DFT results

Task: estimate the harmonic transition-state theory on r2SCAN+rVV10//rev-vdW-DF2 result for the elementary step NH2* + O* → NH* + OH* on Al/Ru-terminated RuAl(110) (remark: the same calculation in rev-vdW-DF2 missed its lab check on barriers; the slab's lower magnetic state isn't used).
Answer: base-10 logarithm of the per-site forward rate constant in s⁻¹ at 200 °C and unit coverages 4.6, base-10 logarithm of the per-site forward rate constant in s⁻¹ at 300 °C and unit coverages 6.0, base-10 logarithm of the per-site forward rate constant in s⁻¹ at 400 °C and unit coverages 7.1 and log₁₀(k_−1/s⁻¹), reverse step, per site with θ = 1 for each reacting adsorbate, T = 300 °C 6.0